Relaxed structures from a DFT study of interstitial Be at the threading edge (a-type) dislocation in GaN (P63mc)

They can include metastable forms and reference structures, such as a clean host or a free molecule. Learned potentials proposed many of the starting structures, and made any amorphous part.

The defect in the dipole's cell (BeGa340N340, charge +2), relaxed in r2SCAN:
681
Lattice="27.1054 0 -0.0001 1.511 27.6512 -0.0001 0 0 10.3674" pbc="T T T"
Ga 12.817 1.771 -0.001
Ga 26.249 1.757 0
Ga 2.558 1.94 -0.001
Ga 9.423 1.951 -0.001
Ga 5.995 2.118 0
Ga 4.131 4.716 0.009
Ga 7.856 4.734 0.01
Ga 27.199 10.035 0
Ga 4.45 13.28 0
Ga 7.519 13.301 0
Ga 18.02 15.385 0
Ga 24.051 15.43 0
Ga 2.903 15.976 -0.001
Ga 9.046 16.019 0
Ga 5.972 16.061 -0.001
Ga 19.551 18.011 0.014
Ga 22.51 18.033 0.013
Ga 13.663 18.604 0
Ga 1.305 18.686 0.001
Ga 10.608 18.75 0
Ga 4.392 18.8 0
Ga 7.507 18.82 -0.001
Ga 18.488 21.146 0.015
Ga 23.568 21.176 0.016
Ga 15.422 21.312 0.005
Ga 26.648 21.363 0.006
Ga 2.711 21.503 0
Ga 12.28 21.46 0
Ga 5.906 21.567 -0.001
Ga 9.102 21.55 -0.001
Ga 21.033 23.677 0.025
Ga 17.485 23.921 0.008
Ga 24.587 23.943 0.009
Ga 14.111 24.099 0.002
Ga 27.981 24.126 0.002
Ga 10.793 24.24 -0.001
Ga 4.211 24.257 -0.001
Ga 19.341 26.482 0.002
Ga 22.723 26.485 0.003
Ga 15.927 26.671 0.002
Ga 26.153 26.677 0.003
Ga 2.454 26.856 0.001
Ga 12.542 26.85 0.001
Ga 5.838 27.001 -0.001
Ga 9.172 26.999 -0.001
Be 21.027 20.183 0.08
N 19.524 7.004 1.95
N 2.1 7.357 1.95
N 5.207 7.795 1.933
N 6.785 7.806 1.934
N 17.976 9.81 1.942
N 21.078 9.775 1.941
N 14.903 9.948 1.944
N 24.172 9.853 1.941
N 27.215 10.047 1.941
N 11.874 10.139 1.943
N 3.037 10.374 1.924
N 8.941 10.417 1.925
N 5.988 10.651 1.91
N 19.525 12.555 1.932
N 22.574 12.577 1.932
N 16.5 12.697 1.938
N 25.585 12.768 1.937
N 13.506 12.91 1.941
N 1.437 13.064 1.935
N 10.532 13.133 1.936
N 4.438 13.294 1.93
N 7.527 13.315 1.93
N 21.037 15.283 1.913
N 18.041 15.42 1.933
N 24.028 15.465 1.932
N 15.078 15.679 1.941
N 26.977 15.779 1.938
N 12.084 15.877 1.94
N 2.888 15.99 1.937
N 9.057 16.032 1.938
N 5.971 16.07 1.938
N 19.57 18.074 1.923
N 22.489 18.094 1.922
N 16.683 18.436 1.938
N 25.372 18.496 1.937
N 13.672 18.621 1.943
N 1.296 18.698 1.942
N 4.389 18.805 1.943
N 7.51 18.824 1.943
N 10.616 18.76 1.943
N 19.521 1.522 1.964
N 16.193 1.581 1.965
N 22.856 1.568 1.964
N 12.816 1.746 1.964
N 26.252 1.727 1.964
N 2.562 1.914 1.966
N 9.419 1.929 1.967
N 5.995 2.093 1.975
N 17.882 4.272 1.958
N 21.163 4.259 1.957
N 24.471 4.331 1.959
N 14.587 4.367 1.96
N 0.731 4.495 1.964
N 11.24 4.534 1.965
N 4.17 4.708 1.978
N 7.815 4.727 1.978
N 22.734 7.026 1.95
N 16.321 7.069 1.951
N 25.958 7.14 1.952
N 13.116 7.207 1.953
N 9.883 7.41 1.95
N 18.53 21.153 1.958
N 23.522 21.177 1.959
N 15.449 21.306 1.959
N 26.621 21.351 1.959
N 2.702 21.493 1.952
N 9.106 21.545 1.951
N 12.291 21.456 1.952
N 5.905 21.559 1.951
N 21.031 23.612 1.993
N 17.491 23.887 1.972
N 24.579 23.903 1.972
N 14.118 24.071 1.962
N 27.974 24.092 1.962
N 4.208 24.234 1.959
N 10.798 24.22 1.959
N 7.507 24.278 1.959
N 19.349 26.447 1.973
N 22.715 26.448 1.973
N 15.933 26.637 1.967
N 26.147 26.638 1.966
N 2.449 26.822 1.963
N 12.547 26.821 1.964
N 5.833 26.976 1.966
N 9.177 26.976 1.966
Ga 19.862 19.906 2.432
Ga 22.195 19.925 2.432
Ga 17.85 0.666 2.592
Ga 21.191 0.665 2.592
Ga 14.47 0.827 2.593
Ga 24.586 0.825 2.593
Ga 0.889 1.004 2.594
Ga 11.083 1.006 2.594
Ga 4.308 1.174 2.593
Ga 7.68 1.175 2.593
Ga 16.219 3.432 2.59
Ga 19.52 3.374 2.59
Ga 22.827 3.417 2.59
Ga 12.884 3.585 2.592
Ga 26.181 3.562 2.593
Ga 2.477 3.745 2.601
Ga 9.504 3.763 2.6
Ga 5.995 3.961 2.607
Ga 17.908 6.116 2.589
Ga 21.134 6.101 2.589
Ga 14.687 6.21 2.589
Ga 24.371 6.171 2.589
Ga 0.523 6.326 2.593
Ga 11.454 6.371 2.592
Ga 3.796 6.511 2.605
Ga 8.197 6.533 2.606
Ga 19.519 8.842 2.59
Ga 16.401 8.909 2.591
Ga 22.649 8.862 2.591
Ga 25.756 8.975 2.593
Ga 13.324 9.051 2.593
Ga 1.698 9.184 2.6
Ga 10.294 9.244 2.6
Ga 4.606 9.571 2.607
Ga 7.384 9.589 2.607
Ga 17.977 11.64 2.59
Ga 21.057 11.601 2.589
Ga 24.132 11.683 2.59
Ga 14.941 11.79 2.591
Ga 27.154 11.89 2.591
Ga 11.945 11.993 2.591
Ga 3.007 12.203 2.594
Ga 8.975 12.247 2.594
Ga 5.989 12.419 2.598
Ga 19.508 14.366 2.586
Ga 22.578 14.388 2.586
Ga 16.489 14.527 2.59
Ga 25.591 14.597 2.59
Ga 13.517 14.759 2.588
Ga 1.443 14.897 2.59
Ga 10.527 14.968 2.59
Ga 4.449 15.103 2.593
Ga 7.508 15.124 2.593
Ga 21.036 17.061 2.586
Ga 18.032 17.232 2.595
Ga 24.038 17.276 2.594
Ga 15.112 17.525 2.587
Ga 26.954 17.616 2.588
Ga 12.103 17.715 2.59
Ga 2.872 17.814 2.592
Ga 5.956 17.893 2.591
Ga 9.048 17.857 2.591
Ga 16.924 20.258 2.61
Ga 25.139 20.311 2.611
Ga 1.153 20.521 2.593
Ga 13.82 20.453 2.592
Ga 4.324 20.632 2.59
Ga 10.674 20.59 2.59
Ga 7.504 20.654 2.589
Ga 19.127 22.919 2.598
Ga 22.936 22.939 2.599
Ga 15.734 23.127 2.588
Ga 26.344 23.167 2.589
Ga 2.578 23.32 2.589
Ga 12.416 23.286 2.588
Ga 5.87 23.391 2.589
Ga 9.139 23.378 2.589
Ga 21.031 25.535 2.594
Ga 17.589 25.722 2.596
Ga 24.482 25.736 2.596
Ga 14.195 25.904 2.593
Ga 27.895 25.921 2.593
Ga 4.173 26.07 2.591
Ga 7.506 26.118 2.59
Ga 10.831 26.059 2.591
N 20.236 19.869 4.439
N 21.823 19.881 4.439
N 17.912 6.121 4.542
N 21.128 6.108 4.542
N 14.708 6.212 4.542
N 24.35 6.178 4.542
N 0.452 6.323 4.541
N 11.528 6.363 4.542
N 3.57 6.493 4.527
N 8.428 6.513 4.528
N 19.516 8.838 4.534
N 16.402 8.901 4.534
N 22.644 8.859 4.534
N 13.338 9.036 4.535
N 25.743 8.965 4.533
N 1.666 9.163 4.534
N 10.328 9.219 4.535
N 4.541 9.536 4.509
N 7.451 9.553 4.51
N 17.968 11.628 4.529
N 21.057 11.592 4.528
N 24.141 11.67 4.528
N 14.935 11.776 4.532
N 27.161 11.876 4.531
N 11.939 11.972 4.534
N 3.006 12.189 4.524
N 8.977 12.231 4.524
N 5.989 12.373 4.514
N 19.501 14.348 4.518
N 22.587 14.37 4.518
N 16.489 14.522 4.528
N 25.594 14.594 4.528
N 13.512 14.74 4.533
N 1.448 14.885 4.529
N 10.519 14.953 4.53
N 4.455 15.082 4.526
N 7.5 15.102 4.526
N 21.039 17.017 4.503
N 18.077 17.246 4.523
N 23.996 17.291 4.523
N 15.138 17.513 4.534
N 26.93 17.608 4.532
N 12.112 17.704 4.536
N 2.863 17.804 4.534
N 9.046 17.846 4.534
N 5.951 17.884 4.534
N 13.885 20.448 4.549
N 28.196 20.52 4.548
N 4.303 20.634 4.543
N 10.693 20.589 4.544
N 7.502 20.655 4.543
N 5.865 23.405 4.549
N 9.141 23.39 4.549
N 17.846 0.688 4.559
N 21.195 0.689 4.559
N 14.469 0.849 4.556
N 24.586 0.852 4.556
N 0.889 1.035 4.557
N 11.082 1.033 4.558
N 4.314 1.21 4.563
N 7.674 1.21 4.563
N 16.218 3.448 4.551
N 19.519 3.389 4.551
N 22.828 3.437 4.551
N 12.888 3.602 4.553
N 26.178 3.585 4.552
N 2.473 3.769 4.563
N 9.509 3.783 4.563
N 5.995 4.03 4.579
N 17.112 20.247 4.561
N 24.955 20.303 4.561
N 19.198 22.932 4.57
N 22.869 22.953 4.57
N 15.769 23.133 4.556
N 26.311 23.176 4.555
N 2.564 23.335 4.551
N 12.429 23.296 4.552
N 21.031 25.564 4.571
N 17.599 25.736 4.564
N 24.472 25.753 4.563
N 14.201 25.923 4.557
N 27.889 25.946 4.557
N 4.174 26.098 4.556
N 7.505 26.14 4.554
N 10.829 26.083 4.556
Ga 4.882 7.717 5.099
Ga 7.114 7.734 5.1
Ga 19.52 1.547 5.182
Ga 16.189 1.607 5.182
Ga 22.858 1.598 5.183
Ga 12.819 1.768 5.183
Ga 26.248 1.754 5.183
Ga 2.556 1.935 5.185
Ga 9.425 1.946 5.184
Ga 5.995 2.118 5.183
Ga 17.882 4.287 5.179
Ga 21.16 4.275 5.18
Ga 24.462 4.349 5.179
Ga 14.594 4.38 5.179
Ga 0.708 4.505 5.178
Ga 11.265 4.54 5.178
Ga 4.123 4.726 5.188
Ga 7.865 4.744 5.188
Ga 19.522 7.008 5.178
Ga 22.718 7.03 5.178
Ga 16.335 7.07 5.178
Ga 25.908 7.141 5.178
Ga 13.168 7.205 5.177
Ga 1.944 7.349 5.184
Ga 10.044 7.398 5.184
Ga 17.973 9.801 5.181
Ga 21.073 9.768 5.18
Ga 24.164 9.846 5.182
Ga 14.911 9.938 5.18
Ga 27.192 10.041 5.183
Ga 11.898 10.127 5.182
Ga 3.008 10.377 5.181
Ga 8.974 10.419 5.181
Ga 5.99 10.584 5.171
Ga 19.518 12.537 5.181
Ga 22.579 12.56 5.181
Ga 16.494 12.686 5.18
Ga 25.589 12.759 5.18
Ga 13.5 12.892 5.18
Ga 1.443 13.057 5.181
Ga 10.528 13.124 5.181
Ga 4.451 13.271 5.182
Ga 7.517 13.292 5.182
Ga 21.038 15.25 5.183
Ga 18.049 15.413 5.178
Ga 24.021 15.459 5.178
Ga 15.072 15.659 5.181
Ga 26.985 15.765 5.182
Ga 12.077 15.861 5.182
Ga 2.898 15.976 5.183
Ga 9.047 16.017 5.183
Ga 5.971 16.059 5.183
Ga 19.642 18.106 5.152
Ga 22.419 18.126 5.153
Ga 16.716 18.411 5.19
Ga 25.343 18.475 5.191
Ga 13.689 18.603 5.185
Ga 1.281 18.684 5.185
Ga 10.618 18.748 5.184
Ga 4.383 18.799 5.184
Ga 7.507 18.819 5.183
Ga 18.835 21.107 5.172
Ga 23.224 21.132 5.172
Ga 15.545 21.296 5.176
Ga 26.528 21.345 5.177
Ga 2.671 21.496 5.182
Ga 9.112 21.547 5.182
Ga 12.321 21.453 5.181
Ga 5.897 21.563 5.182
Ga 21.031 23.692 5.198
Ga 17.51 23.896 5.191
Ga 24.561 23.916 5.192
Ga 14.128 24.084 5.184
Ga 27.963 24.11 5.185
Ga 10.8 24.233 5.182
Ga 4.205 24.25 5.183
Ga 7.506 24.29 5.182
Ga 19.343 26.486 5.186
Ga 22.721 26.488 5.186
Ga 15.934 26.662 5.186
Ga 26.146 26.668 5.187
Ga 2.448 26.848 5.184
Ga 12.547 26.843 5.184
Ga 5.837 26.997 5.183
Ga 9.173 26.995 5.183
N 19.521 1.522 7.148
N 16.193 1.58 7.149
N 22.855 1.567 7.149
N 12.817 1.744 7.148
N 26.251 1.726 7.147
N 17.882 4.272 7.141
N 21.163 4.258 7.141
N 24.471 4.331 7.143
N 14.587 4.366 7.143
N 0.731 4.493 7.147
N 11.241 4.532 7.147
N 19.524 7.004 7.134
N 22.734 7.026 7.134
N 16.321 7.069 7.135
N 25.958 7.14 7.137
N 13.117 7.207 7.138
N 2.101 7.356 7.143
N 9.883 7.408 7.144
N 17.976 9.811 7.126
N 21.078 9.775 7.125
N 14.904 9.949 7.127
N 24.172 9.854 7.125
N 27.213 10.049 7.126
N 11.874 10.14 7.128
N 3.036 10.375 7.111
N 8.942 10.418 7.111
N 5.988 10.655 7.088
N 19.525 12.556 7.117
N 22.574 12.577 7.116
N 16.502 12.7 7.12
N 25.582 12.772 7.119
N 13.507 12.911 7.125
N 1.435 13.065 7.119
N 10.533 13.134 7.12
N 4.437 13.296 7.113
N 7.527 13.317 7.113
N 21.037 15.283 7.106
N 18.049 15.425 7.11
N 24.019 15.471 7.109
N 15.082 15.682 7.125
N 26.974 15.782 7.122
N 12.086 15.878 7.124
N 2.886 15.992 7.12
N 9.058 16.033 7.121
N 5.97 16.071 7.121
N 19.59 18.112 7.081
N 22.467 18.133 7.083
N 16.69 18.435 7.127
N 25.365 18.495 7.127
N 13.678 18.621 7.126
N 1.29 18.698 7.125
N 4.387 18.805 7.126
N 7.51 18.824 7.126
N 10.619 18.76 7.126
N 18.643 21.123 7.113
N 23.413 21.147 7.113
N 15.469 21.311 7.121
N 26.602 21.355 7.12
N 2.695 21.493 7.131
N 9.108 21.545 7.133
N 12.299 21.455 7.131
N 5.904 21.559 7.133
N 14.121 24.069 7.144
N 27.971 24.089 7.144
N 4.206 24.233 7.142
N 10.8 24.219 7.142
N 7.507 24.277 7.142
N 15.936 26.633 7.15
N 26.144 26.633 7.15
N 2.449 26.821 7.147
N 12.548 26.821 7.147
N 5.833 26.976 7.149
N 9.177 26.975 7.149
N 2.562 1.915 7.151
N 9.419 1.929 7.152
N 5.995 2.092 7.159
N 4.17 4.71 7.159
N 7.816 4.729 7.16
N 5.213 7.797 7.151
N 6.778 7.808 7.152
N 21.031 23.614 7.182
N 17.502 23.87 7.157
N 24.568 23.887 7.157
N 19.35 26.446 7.158
N 22.714 26.447 7.158
Ga 17.85 0.665 7.775
Ga 21.191 0.664 7.776
Ga 14.471 0.825 7.776
Ga 24.585 0.823 7.776
Ga 0.889 1.004 7.777
Ga 11.083 1.007 7.777
Ga 4.308 1.174 7.775
Ga 7.68 1.175 7.775
Ga 16.219 3.431 7.774
Ga 19.52 3.373 7.774
Ga 22.827 3.416 7.774
Ga 12.884 3.584 7.775
Ga 26.182 3.562 7.775
Ga 2.48 3.75 7.78
Ga 9.501 3.767 7.779
Ga 5.995 3.962 7.781
Ga 17.908 6.116 7.773
Ga 21.134 6.101 7.773
Ga 14.687 6.21 7.773
Ga 24.371 6.17 7.773
Ga 0.526 6.325 7.77
Ga 11.451 6.37 7.769
Ga 3.823 6.526 7.771
Ga 8.17 6.548 7.772
Ga 19.519 8.842 7.774
Ga 16.401 8.909 7.775
Ga 22.649 8.862 7.774
Ga 25.756 8.975 7.776
Ga 13.324 9.051 7.776
Ga 1.699 9.182 7.778
Ga 10.293 9.243 7.778
Ga 4.61 9.557 7.761
Ga 7.379 9.575 7.76
Ga 17.977 11.64 7.774
Ga 21.057 11.6 7.773
Ga 24.132 11.683 7.774
Ga 14.943 11.791 7.773
Ga 27.152 11.892 7.773
Ga 11.945 11.993 7.773
Ga 3.007 12.202 7.772
Ga 8.974 12.245 7.772
Ga 5.988 12.418 7.772
Ga 19.506 14.364 7.773
Ga 22.579 14.385 7.773
Ga 16.492 14.53 7.77
Ga 25.587 14.6 7.77
Ga 13.519 14.76 7.772
Ga 1.442 14.898 7.773
Ga 10.527 14.969 7.773
Ga 4.448 15.104 7.775
Ga 7.508 15.125 7.775
Ga 21.035 17.062 7.756
Ga 18.041 17.232 7.763
Ga 24.028 17.277 7.763
Ga 15.113 17.525 7.776
Ga 26.952 17.616 7.777
Ga 12.105 17.716 7.773
Ga 2.87 17.815 7.774
Ga 5.956 17.894 7.774
Ga 9.049 17.858 7.773
Ga 16.929 20.264 7.761
Ga 25.133 20.319 7.762
Ga 1.146 20.523 7.767
Ga 13.827 20.455 7.766
Ga 4.321 20.633 7.77
Ga 10.677 20.591 7.769
Ga 7.504 20.654 7.77
Ga 19.142 22.912 7.793
Ga 22.922 22.933 7.792
Ga 15.736 23.128 7.774
Ga 26.343 23.168 7.775
Ga 2.578 23.32 7.771
Ga 12.417 23.286 7.771
Ga 5.869 23.391 7.771
Ga 9.139 23.378 7.771
Ga 21.031 25.533 7.777
Ga 17.592 25.715 7.774
Ga 24.479 25.729 7.774
Ga 14.196 25.903 7.774
Ga 27.895 25.92 7.775
Ga 4.173 26.07 7.774
Ga 7.506 26.117 7.773
Ga 10.831 26.059 7.773
Ga 19.793 19.839 7.854
Ga 22.265 19.861 7.854
N 17.847 0.685 9.743
N 21.194 0.686 9.743
N 14.467 0.855 9.739
N 24.588 0.858 9.739
N 0.893 1.043 9.74
N 11.079 1.04 9.741
N 4.315 1.215 9.746
N 7.673 1.214 9.746
N 16.218 3.448 9.735
N 19.519 3.388 9.735
N 22.828 3.437 9.735
N 12.885 3.605 9.736
N 26.18 3.588 9.736
N 2.479 3.779 9.745
N 9.503 3.793 9.745
N 17.911 6.121 9.726
N 21.129 6.108 9.726
N 14.704 6.212 9.726
N 24.353 6.178 9.726
N 0.464 6.321 9.722
N 11.516 6.36 9.722
N 3.628 6.501 9.716
N 8.368 6.522 9.717
N 19.516 8.838 9.718
N 16.4 8.9 9.718
N 22.645 8.858 9.718
N 13.331 9.032 9.718
N 25.748 8.963 9.717
N 1.68 9.16 9.716
N 10.316 9.217 9.718
N 4.564 9.554 9.686
N 7.431 9.573 9.687
N 17.968 11.627 9.713
N 21.057 11.593 9.712
N 24.142 11.669 9.712
N 14.928 11.767 9.714
N 27.17 11.867 9.714
N 11.933 11.967 9.717
N 3.014 12.187 9.705
N 8.971 12.231 9.706
N 5.99 12.389 9.693
N 19.499 14.354 9.705
N 22.59 14.375 9.704
N 16.469 14.501 9.708
N 25.615 14.572 9.707
N 13.502 14.734 9.716
N 1.459 14.879 9.711
N 10.514 14.95 9.713
N 4.458 15.084 9.708
N 7.5 15.106 9.709
N 21.038 17.057 9.679
N 18.009 17.196 9.69
N 24.064 17.242 9.69
N 15.103 17.503 9.719
N 26.965 17.598 9.717
N 12.094 17.699 9.718
N 2.879 17.801 9.716
N 9.041 17.845 9.717
N 5.955 17.883 9.716
N 16.884 20.261 9.712
N 25.181 20.318 9.711
N 13.807 20.449 9.723
N 1.166 20.522 9.722
N 4.325 20.635 9.724
N 10.668 20.589 9.724
N 7.501 20.655 9.724
N 15.739 23.144 9.744
N 26.34 23.189 9.744
N 2.577 23.341 9.735
N 12.416 23.302 9.736
N 5.868 23.408 9.732
N 9.137 23.393 9.733
N 17.59 25.749 9.742
N 24.481 25.767 9.741
N 14.193 25.934 9.739
N 27.897 25.957 9.739
N 4.177 26.103 9.739
N 7.505 26.144 9.738
N 10.826 26.088 9.739
N 5.995 4.034 9.76
N 19.686 19.828 9.764
N 22.375 19.853 9.765
N 19.143 22.915 9.763
N 22.924 22.941 9.762
N 21.031 25.547 9.756
Ga 19.52 1.546 10.366
Ga 16.189 1.607 10.366
Ga 22.858 1.598 10.366
Ga 17.882 4.287 10.363
Ga 21.16 4.275 10.363
Ga 24.462 4.349 10.363
Ga 14.594 4.38 10.362
Ga 0.71 4.503 10.364
Ga 11.263 4.538 10.364
Ga 19.522 7.008 10.362
Ga 22.719 7.03 10.362
Ga 16.333 7.069 10.362
Ga 25.912 7.14 10.361
Ga 13.163 7.203 10.36
Ga 1.945 7.345 10.364
Ga 10.044 7.396 10.364
Ga 4.798 7.802 10.354
Ga 7.197 7.822 10.355
Ga 17.973 9.8 10.364
Ga 21.074 9.768 10.364
Ga 24.166 9.844 10.365
Ga 14.906 9.932 10.364
Ga 11.894 10.125 10.366
Ga 3.006 10.386 10.366
Ga 8.977 10.429 10.366
Ga 5.991 10.623 10.365
Ga 19.518 12.539 10.365
Ga 22.58 12.56 10.366
Ga 16.486 12.673 10.365
Ga 25.599 12.746 10.365
Ga 13.496 12.887 10.364
Ga 1.447 13.053 10.364
Ga 10.526 13.123 10.365
Ga 21.038 15.263 10.359
Ga 15.061 15.652 10.364
Ga 26.997 15.758 10.364
Ga 12.07 15.858 10.366
Ga 16.671 18.412 10.363
Ga 25.387 18.476 10.364
Ga 7.506 24.295 10.366
